First-principles data

Q: What does r²SCAN give for a (100)-oriented surface of Lu$_2$TiO$_5$ (Cmcm)?
A: The surface energy per unit area is 0.86 J/m^2.